Simulation summary

rhombohedral Ge₂SSe in R3̄m by r2SCAN => ΔHf -0.14 eV/atom
monoclinic GaAl₂N₃ in Cm by PET-MAD-S 1.6 (machine-learned potential) => ΔHf -1.32 eV/atom
rhombohedral InBN₂ in R3m by PBEsol => ΔHf 0.05 eV/atom
tetragonal CeAg₂P₂ in P4/nmm by revPBE (remark: doubtful: it includes the strain energy of another functional's geometry) => ΔHf -0.35 eV/atom
HfZrTi2Se8 in P3m1 by rev-vdW-DF2 => ΔHf -1.24 eV/atom
trigonal Ti₃Ta₃Al₂C₄ in P3̄m1 by PBEsol (remark: doubtful: it includes the strain energy of another functional's geometry) => ΔHf -0.73 eV/atom
trigonal CaCd₂Sb₂ in P3̄m1 by PET-OMAD-S (machine-learned potential) => ΔHf -0.46 eV/atom
tetragonal nickel oxide in P4/nmm by vdW-DF-C09 => ΔHf -0.68 eV/atom [experiment: NiO (Fm-3m): formation enthalpy = -239.7 kJ/mol (298.15 K)]
orthorhombic Al₃B₃N₅As in Amm2 by rev-vdW-DF2 => ΔHf -0.40 eV/atom
orthorhombic ZrCoP in Pnma by PBE => ΔHf -1.18 eV/atom
tetragonal HfCo₄Al₈ in I4/mmm by PBE => ΔHf -0.49 eV/atom
GeGaSbTe₄, two-dimensional structure by PBEsol => ΔHf -0.09 eV/atom
Pt2P in Fm-3m by LDA => ΔHf -0.23 eV/atom
tetragonal CaH₂GeO₄ in I4̄2d by SevenNet-l3i5 (machine-learned potential) => ΔHf -1.83 eV/atom
rhombohedral In₃AlSb₂As₂ in R3m by PET-MAD-S 1.6 (machine-learned potential) => ΔHf -0.30 eV/atom
tetragonal barium aluminum tantalate in P4/mmm by AM05 => ΔHf -3.17 eV/atom
rhombohedral Pr₂Fe₂Co₃Cu₂ in R3̄m by PBE => ΔHf 0.01 eV/atom
rhombohedral PbCdTe₂ in R3m by PET-OMat-S (machine-learned potential) => ΔHf -0.34 eV/atom
monoclinic InGa₂AlO₆ in Cm by PBEsol => ΔHf -2.14 eV/atom
KTiHf2O6 in Amm2 by PBEsol => ΔHf -2.97 eV/atom
trigonal AlBAs₂ in P3m1 by PBE+D3 => ΔHf -0.02 eV/atom
monoclinic ScInN₂ in C2/m by r2SCAN (remark: doubtful: it includes the strain energy of another functional's geometry) => ΔHf -1.04 eV/atom
orthorhombic KLaHf₂O₆ in Amm2 by RPBE => ΔHf -3.19 eV/atom
orthorhombic Mo₅B₆ in Cmmm by r2SCAN => ΔHf -0.47 eV/atom
hexagonal BaScIr₆Si₄ in P6/mmm by r2SCAN (remark: doubtful: it includes the strain energy of another functional's geometry) => ΔHf -0.73 eV/atom
monoclinic Ag₂CoSnO₄ in Pc by PBE+U => ΔHf -1.10 eV/atom
2H-SiC in P63mc, started as wurtzite by PBE => ΔHf -0.27 eV/atom [experiment: SiC (cubic, beta, F-43m): formation enthalpy = -65.3 kJ/mol, or -0.338 eV/atom (298.15 K)]
rhombohedral KGaSTe in R3m by PET-MAD-S 1.6+D3(BJ) (machine-learned potential) => ΔHf -0.85 eV/atom
hexagonal TaInS₂ in P6̄m2 by TPSS (remark: doubtful: it includes the strain energy of another functional's geometry) => ΔHf -0.87 eV/atom
Pu2C3-type lanthanum sesquicarbide by PBEsol => ΔHf -0.19 eV/atom
trigonal TaWCN in P3m1 by PET-OMAD-S (machine-learned potential) => ΔHf -0.48 eV/atom
rhombohedral GeSi₃C₃Sn in R3m by TPSS (remark: doubtful: it includes the strain energy of another functional's geometry) => ΔHf 0.32 eV/atom